According to r2SCAN, a-Si0.59Mg0.41O1.59 (remark: a learned potential made the glass) has a DC dielectric constant of 6.33.
At the r2SCAN with HSE06's shift level, a-B0.38Y0.34Si0.28O1.64 (remark: a learned potential made the glass) shows a calculated Tauc gap of 6.63 eV and a refractive index n at λ = 633 nm of 1.698.
At the r2SCAN+rVV10 level, a-SiSrAlOxNy (Si:Sr:Al = 78:12:10, O:N = 28:72) (remark: a learned potential made the glass) shows a dens. of 3.029 g/cc, a Young's modulus of 152 GPa, an average cation coordination number of 4.29, an average bond length d_avg of 1.917 angstrom and a formation energy of -1.63 eV per atom.
According to r2SCAN with HSE06's shift, a-Zn0.6W0.2Ge0.11Si0.09O1.6 (remark: a learned potential made the glass) has a calculated Tauc gap of 3.84 eV and a refractive index n at λ = 633 nm of 1.917.
At the r2SCAN+rVV10 level, a-Si0.5B0.44Li0.06O1.69 (remark: a learned potential made the glass) shows a dens. of 2.084 g/cc, a Young's modulus of 45.0 GPa, an average cation coordination number of 3.57, an average bond length d_avg of 1.549 angstrom and a formation energy of -2.76 eV per atom.
According to r2SCAN, a-W–B–N (50 at.% W, 40 at.% B and 10 at.% N) (remark: a learned potential made the glass) has a dens. of 14.22 g/cc and a formation energy of 0.0335 eV per atom.
At the r2SCAN level, amorphous Sn62In38 oxide (remark: a learned potential made the glass) shows a DC dielectric constant of 16.7.
According to r2SCAN, a-Si0.65Al0.18Ca0.17O1.74 (remark: a learned potential made the glass) has a DC dielectric constant of 6.13.
At the r2SCAN+rVV10 level, a-Zn0.5Ge0.19W0.16Hf0.15O1.66 (remark: a learned potential made the glass) shows a dens. of 6.329 g/cc, a Young's modulus of 82.9 GPa, an average cation coordination number of 4.83, an average bond length d_avg of 1.957 angstrom and a formation energy of -2.15 eV per atom.
At the r2SCAN level, a-SiMgAlTiOxNy (Si:Mg:Al:Ti = 35:34:25:6, O:N = 60:40) (remark: a learned potential made the glass) shows a calculated E_g (with band tails) of 2.38 eV.
At the r2SCAN level, Co0.37Fe0.29Al0.1B0.24 amorphous alloy (remark: a learned potential made the glass) shows a dens. of 7.134 g/cc, a CN_avg of 12.1, an average bond length d_avg of 2.426 angstrom and a formation energy of -0.0652 eV per atom.
According to r2SCAN, amorphous Ge23As21S30Se26 (remark: a learned potential made the glass) has a DC dielectric constant of 9.46.
According to r2SCAN, Co0.79Ge0.07B0.14 amorphous alloy (remark: a learned potential made the glass) has a dens. of 8.531 g/cc, a CN_avg of 12.1, an average bond length d_avg of 2.439 angstrom and a formation energy of 0.0609 eV per atom.
According to a learned potential, a-MgSiOxNy (Mg:Si = 64:36, O:N = 70:30) has a dens. of 2.856 g/cc, an atomic number density of 85.54 atoms/nm³ and an average cation coordination number of 4.502.
At the r2SCAN with HSE06's shift level, amorphous Sn50Si30W20 oxide (remark: a learned potential made the glass) shows a calculated Tauc gap of 3.89 eV and a refractive index n at λ = 633 nm of 1.834.
According to r2SCAN with HSE06's shift, a-Ge0.35Se0.26S0.39 (remark: a learned potential made the glass) has a refractive index n at λ = 1550 nm of 2.250.
According to r2SCAN+rVV10, a-B-N-H (35 at.% N and 10 at.% H, balance B, 2.595 g/cm3) (remark: a learned potential made the glass) has a Young's modulus of 366 GPa, a CN_avg of 3.93, an average bond length d_avg of 1.592 angstrom, a formation energy of -0.587 eV per atom and a pressure of 5.0 GPa.
According to r2SCAN, amorphous Fe85P15 (remark: a learned potential made the glass) has a dens. of 7.233 g/cc, a CN_avg of 12.4, an average bond length d_avg of 2.570 angstrom and a formation energy of -0.0556 eV per atom.
At the r2SCAN+rVV10 level, amorphous Ti56Nb30Bi14 oxide (remark: a learned potential made the glass) shows a dens. of 4.985 g/cc, a Young's modulus of 100 GPa, an average cation coordination number of 5.84, an average bond length d_avg of 2.028 angstrom and a formation energy of -2.93 eV per atom.
At the r2SCAN level, Fe0.54Co0.2B0.09P0.17 amorphous alloy (remark: a learned potential made the glass) shows a dens. of 7.241 g/cc, a CN_avg of 11.8, an average bond length d_avg of 2.484 angstrom and a formation energy of -0.107 eV per atom.
At the r2SCAN level, a-Al0.405Y0.26Si0.185Ta0.15O1.743 (remark: a learned potential made the glass) shows a formation energy of -3.238 eV per atom.
According to r2SCAN with HSE06's shift, amorphous B59Si41 oxide (remark: a learned potential made the glass) has a calculated Tauc gap of 7.88 eV and a refractive index n at λ = 633 nm of 1.459.
According to r2SCAN, a-Si0.5K0.28P0.16B0.06O1.63 (remark: a learned potential made the glass) has a DC dielectric constant of 5.14.
At the r2SCAN+rVV10 level, a-Ta0.8Ge0.2O2.4 (remark: a learned potential made the glass) shows a dens. of 6.898 g/cc, a Young's modulus of 88.9 GPa, an average cation coordination number of 5.37, an average bond length d_avg of 1.925 angstrom and a formation energy of -2.79 eV per atom.
According to r2SCAN, amorphous Hf78La12Ti10 oxide (remark: a learned potential made the glass) has a DC dielectric constant of 20.1.
At the r2SCAN with HSE06's shift level, amorphous Ge20Si5S45Te30 (remark: a learned potential made the glass) shows a refractive index n at λ = 1550 nm of 2.685.
According to r2SCAN+rVV10, a-As0.15Sb0.4Te0.12Se0.33 (remark: a learned potential made the glass) has a dens. of 5.491 g/cc, a Young's modulus of 22.6 GPa, a CN_avg of 2.71, an average bond length d_avg of 2.707 angstrom and a formation energy of -0.0605 eV per atom.
At the r2SCAN level, amorphous La50Ta24Hf21Zr5 oxide (remark: a learned potential made the glass) shows a DC dielectric constant of 21.0.
According to r2SCAN with HSE06's shift, amorphous Si63Mg37 oxynitride with 31% N (remark: a learned potential made the glass) has a calculated Tauc gap of 5.27 eV and a refractive index n at λ = 633 nm of 1.715.
At the r2SCAN level, Fe0.64Nb0.1B0.17C0.09 amorphous alloy (remark: a learned potential made the glass) shows a dens. of 7.380 g/cc, a CN_avg of 11.8, an average bond length d_avg of 2.489 angstrom and a formation energy of 0.0484 eV per atom.
At the r2SCAN level, amorphous Sn50Ge28W17Al5 oxide (remark: a learned potential made the glass) shows a DC dielectric constant of 11.3.
According to r2SCAN, Fe0.66Nb0.16B0.18 amorphous alloy (remark: a learned potential made the glass) has a dens. of 7.621 g/cc, a CN_avg of 12.1, an average bond length d_avg of 2.555 angstrom and a formation energy of 0.0270 eV per atom.